amorphous SiO<sub>2</sub> with 1.4 × 10¹⁴ free OH groups/cm², etch step (*O)3Si(OH) + HF(g) + NH3(g) → (*O)2SiF(OH) + *OH + NH3(g) (HF breaking the Si-O back bond, with NH3 as the proton's relay), reacting Si initially has O nearest neighbors at 1.62, 1.64, 1.64 and 1.66 Å and loses its bond to the one at 1.66 Å, 1.45 nm² cell / rev-vdW-DF2//r2SCAN+rVV10 (remark: r2SCAN+rVV10 missed its lab check on barriers; a higher saddle may lie on the way; one patch of a glass that a learned potential made; one site of one small amorphous model; the barrier may be largely the molecule's release from another site; the saddle may be that of another motion; the surface is metastable, as it has a lower form) / activation barrier relative to the adsorbed reactants: 1.08 eV / transition-state energy minus the sum of the isolated reactant energies: -0.89 eV / E(TS) − E(adsorbed products): 1.77 eV